Simulation summary

Within DFT (PBE), ordered In0.5Al0.5F3 (space group R-3, No. 148) is found to have a net magnetization of 0.00 Bohr magnetons per atom.
Sr3CuFe2O8 (space group P4/mmm, No. 123) was studied in r2SCAN meta-GGA, where its formation energy per atom equals -2.11 eV atom⁻¹.
Within r2SCAN meta-GGA, Os2MnGa (space group Fm-3m) is found to have a net magnetization of 0.00 Bohr magnetons per atom.
Within PBE0, eitelite Na2Mg(CO3)2 is found to have a computed smallest valence-to-conduction band separation at the same k-point of 7.49 eV, a D_calc of 2.73 g/cm³ and an energy relative to competing phases of -10 meV/atom. When it is measured, the density is 2.737 g/cm³ (eitelite).
Within r2SCAN meta-GGA, LuMo3B8 (space group P6/mmm) is found to have a net magnetization of 0.00 Bohr magnetons per atom.
Within r2SCAN meta-GGA, YMgSi (space group I4/mmm, No. 139) is found to have a formation energy per atom of -0.62 eV atom⁻¹.
BaCdSn (space group P63/mmc) was studied in r2SCAN meta-GGA, where its formation energy per atom equals -0.67 eV atom⁻¹.
Within r2SCAN meta-GGA, LiMn2SnS6 (space group P-31m, No. 162) is found to have a maximum on-site magnetic moment of 3.48 Bohr magnetons, a magnetisation μ_0M of 0.41 T, an absolute value of the spin polarization at E_F of 100 % and an energy advantage of parallel spin alignment over the best alternative arrangement of 13.3 meV per magnetic atom.